Calculated properties

OFR2 gives Be3CdTe4 (Cm) an effective mass of electrons of 0.46 mₑ. rev-vdW-DF2 gives Na2TaBiO6 (R3) (-0.8% biaxial strain parallel to (0001)) an atomic volume of 12.6 A^3/atom. HSE gives Zr2AgCu (P4mm) (remark: doubtful: it includes the strain energy of another functional's geometry) a formation energy of -0.12 eV/atom. GGA-PBEsol predicts that KLaTe2 (R3m) has an orientationally averaged effective hole mass (harmonic average) of 0.567 mₑ, an arithmetic mean of the Voigt and Reuss shear moduli of 13.77 GPa, an isotropic Young's modulus in the Voigt–Reuss–Hill (VRH) scheme of 35.16 GPa, an elastic stiffness coefficient c11 of 47.54 GPa and an elastic stiffness coefficient c12 of 18.19 GPa. B3LYP gives SnCd4Se5 (I-4) a calculated E_g of 2.24 eV. HSEsol gives Ag2AlIn (R3m) a calculated E_g of 0.00 eV. GGA-PBEsol predicts that Cd3Mg3S5Te (P3m1) has an arithmetic mean of the Voigt and Reuss shear moduli of 16.29 GPa, an isotropic Young's modulus in the Voigt–Reuss–Hill (VRH) scheme of 44.42 GPa, an elastic stiffness coefficient c11 of 78.82 GPa, an elastic stiffness coefficient c12 of 46.90 GPa and an elastic stiffness coefficient c13 of 38.03 GPa. HSE gives MnTe2 (P-3m1) a DOS within ~0.2 eV of E_F of 0.334 states/eV per atom, a spin polarisation of the electronic states near the Fermi level of 68.10 % and a maximum local spin moment of 4.069 μB. Measurements on MnTe2 (pyrite, Pa-3) find an ordered moment of 5 μB (for Mn). r²SCAN predicts that CdHg3Zn2S6 (P3m1) has an a of 4.037 Å, a c-axis length of 20.10 Å, a theoretical density of 6.071 g/cc and a mean nearest-neighbor separation of 2.440 Å. GGA-PBEsol predicts that Be2CuAlTe4 (I-42m) has a lowest optical phonon frequency at Γ (imaginary shown as negative) of 74.57 cm⁻¹, a relative permittivity ε_r (electronic contribution, averaged over directions) of 8.662, an orientationally averaged refractive index in the long-wavelength limit of 2.943 and a Δn (n_e − n_o) of 0.007. PET-OMat-S (machine-learned potential) predicts that Ga4Al2N4SbP (Cm) has an arithmetic mean of the Voigt and Reuss shear moduli of 61.38 GPa, an isotropic Young's modulus in the Voigt–Reuss–Hill (VRH) scheme of 155.2 GPa, a frequency of the highest optical mode at Γ in the computed cell of 642.9 cm⁻¹, a ν (Hill average) of 0.265, a Vickers hardness predicted by an empirical model of 9.268 GPa and a polycrystalline P-wave velocity of 6.191 km s⁻¹. LDA gives GaAlAs2 (Pmc21) a formation energy of -0.40 eV/atom. PET-OMat-S (machine-learned potential) predicts that rock-salt HfC (Fm-3m) (+1.5% uniaxial strain along [110]) has an atomic volume of 12.6 A^3/atom. PBEsol+SOC predicts that GdCuOSe (P4/nmm) has a maximum local spin moment of 6.720 μB and a magnitude of the largest atomic orbital magnetic moment of 0.027 μB. HSE predicts that Y2GeC (R-3m) has a formation energy of -0.59 eV/atom. GGA-PBEsol predicts that Ta2AuZn (Cmm2) has an atomic volume of 16.5 A^3/atom. GGA-PBEsol predicts that TiRuAl (P-62m) (remark: doubtful) has a room-temperature resistivity of 175.7 uOhm cm. LDA gives beta-Ge3N4 (P63/m) a calculated E_g of 2.21 eV. MACE-MPA-0 (machine-learned potential) predicts that Zr2V3Ir (R-3m) has an atomic volume of 16.6 A^3/atom. GGA-PBEsol predicts that BaCaPt2O6 (Amm2) (remark: doubtful) has a low-frequency dielectric constant of 15.1. PBEsol+DMFT predicts that WV2S6 (R-3) has a highest long-lived on-site d-electron moment in the paramagnetic (PM) phase of 0.529 μB, a maximum equal-time d-shell moment of 1.903 μB and a quasiparticle mass enhancement of 1.401. HSE gives brownmillerite Sr2In2O5 (Ima2) ([100] axis strained uniaxially by -1.6%) a calculated lowest direct band-gap energy E_dir of 2.373 eV. G0W0+BSE predicts that KLiO (Cmce) has a refractive index at λ = 589 nm from the Bethe–Salpeter equation of 1.833. Hartree-Fock predicts that MgHgZnSe3 (P3m1) (-3% biaxial strain in the (11-20) plane) (remark: without LO-TO splitting) has a highest Γ-point phonon frequency of 315 cm⁻¹.